Computed values

amorphous In-Ga-Zn oxide (In:Ga:Zn = 10:1:1), H atom (neighbours In at 1.87 Å (which has 5 O), In at 2.14 Å (4 O); nearest O at 2.56 and 2.77 Å) at an O vacancy holding one H (charge 0; as H on metal; the missing O was bonded to 3 In; nearest metals In at 2.1 Å, In at 2.1 Å, In at 3.1 Å, In at 3.7 Å and Ga at 3.7 Å) / HSE06 on r2SCAN geometries (remark: a learned potential made the glass; it may ionize in a larger cell; this form is never the stable one in HSE06) / s-channel spin population in the atom's projector augmented-wave sphere 0.002 electrons
amorphous In-Ga mixed oxide with a molar In-to-Ga ratio of 1:5, Ga atom (neighbours O at 1.84, 1.87, 1.90 and 1.98 Å; nearest metal In at 2.96 Å; 4.84 Å from the defect) at an O vacancy holding one H (charge 0; as H on metal; the missing O was bonded to 3 Ga; nearest metals Ga at 1.6 Å, Ga at 1.9 Å, Ga at 2.3 Å, Ga at 3.4 Å and Ga at 3.6 Å) / DFT-r2SCAN (remark: a learned potential made the glass; this form is never the stable one in HSE06) / s-channel spin population in the atom's projector augmented-wave sphere 0.005 electrons / on-site p spin magnetisation within the PAW radius 0.005 electrons / d component of the site-projected spin magnetisation (PAW sphere) 0.005 electrons
amorphous 1:1:2 indium-gallium-zinc oxide, Ga atom (neighbours O at 1.84, 1.85, 1.85 and 1.89 Å; nearest metal Ga at 3.14 Å; 2.69 Å from the defect) at interstitial H (charge 0; as H on metal; nearest metals Zn at 1.7 Å, Zn at 2.3 Å, In at 2.7 Å, Ga at 2.7 Å and Zn at 3.0 Å) / HSE06 on r2SCAN geometries (remark: a learned potential made the glass; this form is never the stable one in HSE06) / s-channel spin population in the atom's projector augmented-wave sphere -0.001 electrons / on-site p spin magnetisation within the PAW radius -0.002 electrons / d component of the site-projected spin magnetisation (PAW sphere) -0.001 electrons
amorphous In-Ga-Zn oxide (In:Ga:Zn = 5:1:6), Zn atom (neighbours O at 1.90, 2.01, 2.02 and 2.05 Å; H at 1.71 Å; nearest metal Zn at 2.88 Å; 1.71 Å from the defect) at an O vacancy holding two H (charge +1; as two H on metals; the missing O was bonded to 2 In and 1 Ga; nearest metals Ga at 1.7 Å, In at 2.1 Å, Zn at 3.1 Å, In at 3.3 Å and Zn at 3.3 Å) / DFT-r2SCAN (remark: a learned potential made the glass; the structure isn't a minimum in HSE06; this form is never the stable one in HSE06) / s-channel spin population in the atom's projector augmented-wave sphere -0.014 electrons / on-site p spin magnetisation within the PAW radius 0.006 electrons / d component of the site-projected spin magnetisation (PAW sphere) 0.095 electrons
amorphous InGaZnO4 of low density (5.53 g/cm³), Zn atom (neighbours O at 1.88, 1.95, 2.05 and 2.12 Å; nearest metal In at 2.96 Å; 2.42 Å from the defect) at an O vacancy (charge +1; the missing O was bonded to 2 In and 2 Zn; nearest metals In at 1.9 Å, In at 2.2 Å, Zn at 2.4 Å, Zn at 3.1 Å and Zn at 3.6 Å) / DFT-r2SCAN (remark: a learned potential made the glass; this form is never the stable one in HSE06) / s-channel spin population in the atom's projector augmented-wave sphere 0.006 electrons / on-site p spin magnetisation within the PAW radius 0.004 electrons / d component of the site-projected spin magnetisation (PAW sphere) 0.006 electrons
amorphous Ga-Zn oxide (Ga:Zn = 1:5), Zn atom (neighbours O at 1.90, 1.93, 2.01 and 2.11 Å; nearest metal Zn at 2.87 Å; 5.01 Å from the defect) at an O vacancy (charge +1; the missing O was bonded to 1 Ga and 3 Zn; nearest metals Ga at 1.8 Å, Zn at 2.3 Å, Zn at 2.3 Å, Zn at 2.4 Å and Zn at 3.5 Å) / DFT-r2SCAN (remark: a learned potential made the glass; this form is never the stable one in HSE06) / s-channel spin population in the atom's projector augmented-wave sphere 0.003 electrons / on-site p spin magnetisation within the PAW radius 0.003 electrons / d component of the site-projected spin magnetisation (PAW sphere) 0.002 electrons
Ga2O3 with an amorphous structure, Ga atom (neighbours O at 1.86, 1.89, 1.89, 1.94 and 2.03 Å; nearest metal Ga at 2.66 Å; 3.52 Å from the defect) at an O vacancy (charge +1; the missing O was bonded to 2 Ga; nearest metals Ga at 1.7 Å, Ga at 1.9 Å, Ga at 3.0 Å, Ga at 3.5 Å and Ga at 3.6 Å) / HSE06 on r2SCAN geometries (remark: a learned potential made the glass; this form is never the stable one in HSE06) / s-channel spin population in the atom's projector augmented-wave sphere -0.001 electrons / on-site p spin magnetisation within the PAW radius -0.001 electrons / d component of the site-projected spin magnetisation (PAW sphere) 0.000 electrons
amorphous 2:1:3 indium-gallium-zinc oxide, In atom (neighbours O at 2.11, 2.13, 2.16, 2.19 and 2.19 Å; nearest metal Zn at 2.93 Å; 2.36 Å from the defect) at an O vacancy (charge +1; the missing O was bonded to 2 In and 2 Zn; nearest metals In at 1.9 Å, Zn at 2.1 Å, In at 2.4 Å, Zn at 2.5 Å and Zn at 3.5 Å) / LAK on r2SCAN geometries (remark: a learned potential made the glass; this form is never the stable one in HSE06) / s-channel spin population in the atom's projector augmented-wave sphere 0.001 electrons / on-site p spin magnetisation within the PAW radius 0.002 electrons / d component of the site-projected spin magnetisation (PAW sphere) 0.003 electrons
amorphous In-Ga mixed oxide with a molar In-to-Ga ratio of 2:1, O atom (neighbours Ga at 1.86 Å (which has 4 O), In at 2.14 Å (5 O), In at 2.24 Å (7 O), In at 2.26 Å (4 O); 2.97 Å from the defect) at an O vacancy (charge +1; the missing O was bonded to 2 In and 1 Ga; nearest metals In at 1.8 Å, In at 2.1 Å, Ga at 2.6 Å, Ga at 3.2 Å and Ga at 3.4 Å) / LAK on r2SCAN geometries (remark: a learned potential made the glass; this form is never the stable one in HSE06) / s-channel spin population in the atom's projector augmented-wave sphere 0.005 electrons / on-site p spin magnetisation within the PAW radius 0.040 electrons
amorphous 4:1:1 indium-gallium-zinc oxide, In atom (neighbours O at 2.04, 2.06, 2.20, 2.25, 2.43 and 2.45 Å; nearest metal Zn at 2.94 Å; 5.48 Å from the defect) at an O vacancy holding one H (charge 0; as H on metal; the missing O was bonded to 3 In and 1 Ga; nearest metals In at 1.8 Å, In at 1.9 Å, In at 2.5 Å, In at 3.3 Å and In at 3.4 Å) / DFT-r2SCAN (remark: a learned potential made the glass; it may ionize in a larger cell; this form is never the stable one in HSE06) / s-channel spin population in the atom's projector augmented-wave sphere 0.002 electrons / on-site p spin magnetisation within the PAW radius 0.001 electrons / d component of the site-projected spin magnetisation (PAW sphere) 0.001 electrons
amorphous Ga-Zn oxide (Ga:Zn = 5:1), Ga atom (neighbours O at 1.79, 1.84 and 1.90 Å; nearest metal Ga at 2.66 Å; 2.11 Å from the defect) with the most spin in its sphere at an O vacancy (charge +1; the missing O was bonded to 3 Ga; nearest metals Ga at 1.9 Å, Ga at 2.1 Å, Ga at 2.4 Å, Ga at 2.4 Å and Ga at 3.2 Å) / HSE06 on r2SCAN geometries (remark: a learned potential made the glass; this form is never the stable one in HSE06) / s-channel spin population in the atom's projector augmented-wave sphere 0.059 electrons / on-site p spin magnetisation within the PAW radius 0.095 electrons / d component of the site-projected spin magnetisation (PAW sphere) 0.019 electrons
amorphous 3:2:1 indium-gallium-zinc oxide, O atom (neighbours Ga at 1.87 Å (which has 5 O), Ga at 2.00 Å (5 O), In at 2.25 Å (6 O); 2.87 Å from the defect) at an O vacancy holding one H (charge 0; as H on metal; the missing O was bonded to 1 In, 1 Ga and 1 Zn; nearest metals Ga at 1.9 Å, In at 2.0 Å, Zn at 2.3 Å, In at 2.8 Å and Ga at 3.0 Å) / DFT-r2SCAN (remark: a learned potential made the glass; it may ionize in a larger cell; this form is never the stable one in HSE06) / s-channel spin population in the atom's projector augmented-wave sphere 0.005 electrons / on-site p spin magnetisation within the PAW radius 0.033 electrons
amorphous 3:1:1 indium-gallium-zinc oxide, In atom (neighbours O at 2.05, 2.11, 2.21 and 2.27 Å; nearest metal Zn at 2.79 Å; 2.06 Å from the defect) with the most spin in its sphere at an O vacancy (charge +1; the missing O was bonded to 2 In and 2 Zn; nearest metals Zn at 1.7 Å, In at 2.1 Å, Zn at 2.3 Å, In at 2.4 Å and In at 3.8 Å) / DFT-r2SCAN (remark: a learned potential made the glass; it may ionize in a larger cell; this form is never the stable one in HSE06) / s-channel spin population in the atom's projector augmented-wave sphere 0.079 electrons / on-site p spin magnetisation within the PAW radius 0.054 electrons / d component of the site-projected spin magnetisation (PAW sphere) 0.011 electrons
amorphous Ga-Zn oxide (Ga:Zn = 1:1), Zn atom (neighbours O at 1.93, 1.97 and 1.99 Å; H at 1.80 Å; nearest metal Zn at 2.98 Å; 1.8 Å from the defect) at an O vacancy holding two H (charge +1; as two H on metals; the missing O was bonded to 2 Ga and 1 Zn; nearest metals Ga at 2.0 Å, Zn at 2.0 Å, Ga at 2.4 Å, Zn at 3.1 Å and Ga at 3.2 Å) / DFT-r2SCAN (remark: a learned potential made the glass; the structure isn't a minimum in HSE06; this form is never the stable one in HSE06) / s-channel spin population in the atom's projector augmented-wave sphere 0.028 electrons / on-site p spin magnetisation within the PAW radius 0.034 electrons / d component of the site-projected spin magnetisation (PAW sphere) 0.021 electrons
amorphous 2:1:1 indium-gallium-zinc oxide, O atom (neighbours Ga at 2.01 Å (which has 4 O), In at 2.14 Å (6 O), In at 2.23 Å (5 O), In at 2.35 Å (6 O); 2.87 Å from the defect) at an O vacancy (charge +1; the missing O was bonded to 1 In, 1 Ga and 1 Zn; nearest metals Ga at 1.8 Å, In at 2.3 Å, Zn at 2.6 Å, Ga at 3.4 Å and Zn at 3.5 Å) / DFT-r2SCAN (remark: a learned potential made the glass; it may ionize in a larger cell; this form is never the stable one in HSE06) / s-channel spin population in the atom's projector augmented-wave sphere 0.007 electrons / on-site p spin magnetisation within the PAW radius 0.036 electrons
amorphous In-Ga mixed oxide with a molar In-to-Ga ratio of 3:1, O atom (neighbours Ga at 1.89 Å (which has 3 O), In at 2.22 Å (5 O), In at 2.27 Å (6 O), In at 2.36 Å (5 O); 2.65 Å from the defect) at an O vacancy (charge +1; the missing O was bonded to 3 In and 1 Ga; nearest metals Ga at 1.8 Å, In at 2.3 Å, In at 2.4 Å, In at 3.2 Å and In at 3.7 Å) / LAK on r2SCAN geometries (remark: a learned potential made the glass; it may ionize in a larger cell; this form is never the stable one in HSE06) / s-channel spin population in the atom's projector augmented-wave sphere 0.009 electrons / on-site p spin magnetisation within the PAW radius 0.060 electrons